When the (100) surface of ZrTiCoSi2 (I-4m2) (3.8 Å film) is calculated with DFT (PBE), the mean NN distance is 2.435 angstrom, the film thickness measured between the outermost atomic centers is 3.275 angstrom and the shortest interatomic contact is 2.309 angstrom.
When the Sc<sub>2</sub>InGaO<sub>6</sub> (10-10) surface (P-3m1) (8.7 Å thick layer) is calculated with rSCAN, the conduction band minimum below the vacuum level is 3.69 eV.
We ran DFT-LDA on the (010) surface of Ge5STe4 (Cm) (8.1 Å film) and found that its conduction band minimum below the vacuum level is 4.30 eV.
We ran PBE+D3 on ordered In<sub>0.2</sub>Al<sub>0.8</sub>P (R3m) and found that its calculated energy gap is 1.15 eV.
When AgCuCl2 (P3m1) is calculated with DFT (PBE), the ΔE<sub>f</sub> is -0.42 eV/atom.
When the half-Heusler MnNiAs (110) surface (4.0 Å thick layer) is calculated with DFT-LDA, the net spin moment is 1.38 μB per atom.
We ran DFT (PBEsol) on Pb at the Al position in Sr<sub>2</sub>AlTaO<sub>6</sub> (C2/m) (1 in every 4 substituted) (remark: doubtful) and found that its net spin magnetisation per cell is 0.106 μB and its largest on-site spin moment is 0.032 μB.
When the (100) surface of SnSiO4 (Pmn21) (8.9 Å film) is calculated with r2SCAN meta-GGA, the conduction band minimum below the vacuum level is 5.61 eV.
When the YSc<sub>2</sub>InN<sub>4</sub> (100) surface (I-4m2) (9.3 Å thick layer) is calculated with DFT (PBEsol), the ionization potential is 3.76 eV.
We ran DFT (PBEsol) on Y<sub>3</sub>LuO<sub>6</sub> (R3) and found that its aggregate shear-wave velocity V<sub>S</sub> is 3.235 km s⁻¹ and its Debye temperature (elastic) is 446.2 K.
We ran DFT (PBEsol) on the distorted 1T-NbTe<sub>2</sub> (010) surface (5.5 Å thick layer) and found that its mean NN distance is 2.673 angstrom, its film thickness measured between the outermost atomic centers is 4.141 angstrom and its shortest interatomic contact is 2.563 angstrom.
When Br at the Cl position (next to 2 Li and 4 Na) in Na<sub>4</sub>Li<sub>2</sub>MnCl<sub>8</sub> (I4/mmm) (1 in every 16 substituted) is calculated with r2SCAN meta-GGA, the net spin magnetisation per cell is 10 μB and the largest on-site spin moment is 4.455 μB.